Calculated properties

the P6_3/mmc titanium silicon carbide (0001)/I-42d copper aluminum disulfide (101) interface was studied in r²SCAN+rVV10 (remark: this method failed a lab check: work of separation), where its separation work equals 2.61 J m⁻².
Within r²SCAN+rVV10, the P2/c Lu2WO6(101)/P4_32_12 zinc diphosphide (001) interface is found to have a separation work of 0.833 J m⁻², a shortest nearest-neighbor distance across the interface of 1.98 Å and an interface dipole Δ of -0.170 eV.
Within r²SCAN+rVV10, the I4_1/amd tin(110)/Pm-3m LaPb3(110) interface, fit 3 is found to have a separation work of 1.29 J m⁻², a shortest nearest-neighbor distance across the interface of 3.03 Å and a CPD of 1.26 eV.
Within r²SCAN+rVV10, the Fm-3m calcium sulfide (100)/Fd-3m silicon(100) interface, fit 3 is found to have a separation work of 0.749 J m⁻², a shortest nearest-neighbor distance across the interface of 2.33 Å and an interface dipole Δ of -1.93 eV.
the Fm-3m copper(111)/R-3m SmSI(0001) interface was studied in r²SCAN+rVV10 (remark: this method failed a lab check: work of separation), where its separation work equals 0.353 J m⁻².
Within r²SCAN+rVV10, the R-3m bismuth telluride (0001)/Pnnm indium monosulfide (010) interface is found to have a separation work of 0.270 J m⁻², a shortest nearest-neighbor distance across the interface of 3.55 Å and an interface dipole Δ of -0.507 eV.
Within r²SCAN+rVV10, the Fm-3m strontium oxide (100)/Pnma copper antimony disulfide (001) interface is found to have a separation work of 0.644 J m⁻², a shortest nearest-neighbor distance across the interface of 1.96 Å and an interface dipole Δ of -1.61 eV.
the Fm-3m sodium telluride (110)/I-42d copper gallium sulfide (110) interface was studied in r²SCAN+rVV10, where its separation work equals 0.614 J m⁻², its shortest nearest-neighbor distance across the interface equals 2.65 Å and its interface dipole Δ equals -1.61 eV.
Within r²SCAN+rVV10, the R-3m SmSI(0001)/P6_3/mmc molybdenum ditelluride (0001) interface is found to have a separation work of 0.206 J m⁻², a shortest nearest-neighbor distance across the interface of 3.84 Å and an interface dipole Δ of -0.0985 eV.
a bismuth(0001) coating on barium oxide (110) was studied in r²SCAN+rVV10 (remark: this method failed a lab check: a work of adhesion's change between two substrates), where its ideal work of separation (W_sep) equals 0.660 J m⁻², its W_ad (capped at 2γ_metal) equals 0.622 J m⁻² and its θ_c equals 0 degrees.
F-43m SiC(110) on Fm-3m CeO2(110) was studied in r²SCAN+rVV10, where its separation work equals 1.91 J m⁻², its shortest nearest-neighbor distance across the interface equals 1.66 Å and its interface dipole Δ equals 2.53 eV.
Within r²SCAN+rVV10, P63/m LaBr3(10-10) on P63/mmc MoTe2(0001) is found to have a separation work of 0.175 J m⁻², a shortest nearest-neighbor distance across the interface of 3.56 Å and an interface dipole Δ of -0.0170 eV.